Computed values

* (010)-oriented ScNb2B4 surface (Immm), 8.4 Å slab: GGA-PBEsol surface energy σ 3.98 J m⁻²
* Cd4HgS3Te2 (Cm), (010) surface, 4.3 Å film: r²SCAN surface energy σ 0.26 J m⁻²
* (001)-oriented Pt3Sn4 surface (C2/m), 10.8 Å slab: r2SCAN+SOC (remark: doubtful: it includes the strain energy of another functional's geometry) surface energy σ 0.85 J m⁻²
* (11-20)-oriented BaAgSi surface (P63/mmc), 10.9 Å slab: r2SCAN+SOC surface energy σ 0.79 J m⁻²
* SrPtCuAs2 (P4/nmm), (100) surface, 4.3 Å film: N12 (remark: doubtful: it includes the strain energy of another functional's geometry) surface energy σ 0.69 J m⁻²
* Y2IrNiAl (Imm2), (100) surface, 6.2 Å film: HSE06 (remark: doubtful: it includes the strain energy of another functional's geometry) surface energy σ 1.48 J m⁻²
* (101)-oriented Ti5Ga3 surface (I4/mcm), 6.6 Å slab: GGA-PBEsol surface energy σ 2.03 J m⁻²
* (001)-oriented KAs surface (P212121), 17.3 Å slab: r²SCAN surface energy σ 0.23 J m⁻²
* (001)-oriented RhPt2Cu8 surface (C2/m), 11.1 Å slab: r²SCAN surface energy σ 1.98 J m⁻²
* (010)-oriented Pd3Au4 surface (Immm), 7.9 Å slab: optB88-vdW (remark: doubtful: it includes the strain energy of another functional's geometry) surface energy σ 1.54 J m⁻²
* (010)-oriented MgCd2Te3 surface (Cc), 6.9 Å slab: r²SCAN surface energy σ 0.34 J m⁻²
* (10-10)-oriented beta-Nb2C surface, 6.2 Å slab: SevenNet-0 (machine-learned potential) surface energy σ 2.44 J m⁻²